Calculated properties

A 2D sheet of tin disulfide (two layers, parallel, S over a deeper S) was studied in DFT-r2SCAN, where its VBM depth below vacuum equals 7.04 eV.
Within r2SCAN+rVV10, a 2D sheet of tungsten disulfide (two layers, parallel, S over a hollow) (remark: doubtful) is found to have a VBM depth below vacuum of 5.49 eV.
Within SCAN, a sheet of ZrS2 (two layers, parallel, S over a deeper S) is found to have a VBM depth below vacuum of 6.74 eV.
A sheet of PtS2 was studied in DFT-r2SCAN, where its VBM depth below vacuum equals 6.67 eV.
A 2D sheet of BiSSbTe2 (two layers, parallel, Te over Te) was studied in PBE+D3 (remark: doubtful), where its VBM depth below vacuum equals 4.94 eV.
A 2D sheet of MoSSe (two layers, turned 180°, Se over S) was studied in DFT-HSE06 (remark: doubtful), where its VBM depth below vacuum equals 6.39 eV.
A 2D sheet of cobalt(II) bromide (two layers, parallel, Br over a deeper Br) was studied in HSEsol (remark: doubtful: the run may have ended in a false, metastable or unconverged electronic or spin state), where its VBM depth below vacuum equals 7.29 eV.
A 2D sheet of BiGeSbTe4 (two layers, turned 180°, Te over Ge) was studied in rev-vdW-DF2 (remark: doubtful), where its VBM depth below vacuum equals 5.38 eV.
A 2D sheet of indium monoselenide (two layers, turned 180°, Se over a hollow) was studied in SCAN, where its VBM depth below vacuum equals 5.85 eV.
A 2D sheet of cadmium chloride (two layers, parallel, Cl over a deeper Cl) was studied in PBE+D3(BJ), where its VBM depth below vacuum equals 7.99 eV.
Within DFT-r2SCAN, a 2D sheet of hafnium diselenide (two layers, parallel, Se over a deeper Se) is found to have a VBM depth below vacuum of 5.78 eV.
Within PBE+D3, a 2D sheet of AsSbSe2Te (two layers, turned 180°, Se over Te) (remark: doubtful) is found to have a VBM depth below vacuum of 5.02 eV.
Within PBE+D3, a 2D sheet of ordered In0.5Ga0.5Te (remark: doubtful) is found to have a VBM depth below vacuum of 5.35 eV.
Within RPBE+D3, a 2D sheet of Bi2STe2 (two layers, turned 180°, Te over S) is found to have a VBM depth below vacuum of 5.18 eV.
A sheet of WSSe (two layers, turned 180°, S over W) was studied in DFT (LDA) (remark: doubtful), where its VBM depth below vacuum equals 4.63 eV.
A 2D sheet of platinum diselenide (two layers, turned 180°, Se over a deeper Se) was studied in PBE+D3(BJ) (remark: doubtful), where its VBM depth below vacuum equals 4.93 eV.
A 2D sheet of magnesium chloride (two layers, turned 180°, Cl over Cl) was studied in r2SCAN+D4, where its VBM depth below vacuum equals 8.63 eV.
Within PBE+D3(BJ), a sheet of InS (two layers, turned 180°, S over In) is found to have a VBM depth below vacuum of 6.13 eV.
A 2D sheet of Sc2SeTe2 (two layers, parallel, Te over Sc) was studied in HSE03 (remark: doubtful), where its VBM depth below vacuum equals 5.59 eV.
Within r2SCAN+D3(BJ), a 2D sheet of BiSbSe3 (two layers, parallel, Se over Sb) (remark: doubtful) is found to have a VBM depth below vacuum of 5.58 eV.
A 2D sheet of bismuth sulfide was studied in DFT (LDA), where its VBM depth below vacuum equals 6.58 eV.
Within DFT (LDA), a 2D sheet of PtSSe (two layers, turned 180°, Se over S) (remark: doubtful) is found to have a VBM depth below vacuum of 6.46 eV.
A 2D sheet of ordered In0.5Ga0.5S was studied in PBE+D3(BJ) (remark: doubtful), where its VBM depth below vacuum equals 6.26 eV.
A 2D sheet of GaInSSe (two layers, turned 180°, Se over S) was studied in HSE06@PBE (remark: doubtful), where its VBM depth below vacuum equals 6.36 eV.
Within DFT (LDA), a sheet of WTe2 (two layers, parallel, Te over Te) is found to have a VBM depth below vacuum of 4.22 eV.
Within DFT (LDA), a 2D sheet of ordered AlTe0.5Se0.5 (two layers, parallel, Se over Te) (remark: doubtful) is found to have a VBM depth below vacuum of 5.07 eV.
Within HSE06@PBE, a sheet of ZrAsBr (two layers, parallel, As over As) (remark: doubtful) is found to have a VBM depth below vacuum of 4.80 eV.
Within DFT-HSE06, a sheet of BiSbTe3 (two layers, turned 180°, Te over Sb) (remark: doubtful) is found to have a VBM depth below vacuum of 5.00 eV.
Within rev-vdW-DF2, a 2D sheet of gallium selenide (two layers, turned 180°, Se over a hollow) is found to have a VBM depth below vacuum of 5.66 eV.
Within PBE+D3(BJ), a 2D sheet of bismuth telluride (two layers, parallel, Te over a deeper Te) is found to have a VBM depth below vacuum of 4.95 eV.
Within rev-vdW-DF2, a 2D sheet of molybdenum ditelluride (two layers, turned 180°, Te over Te) is found to have a VBM depth below vacuum of 5.07 eV.
A 2D sheet of ordered In0.5Ga0.5Se (two layers, parallel, Se over a hollow) was studied in DFT-HSE06 (remark: doubtful), where its VBM depth below vacuum equals 6.14 eV.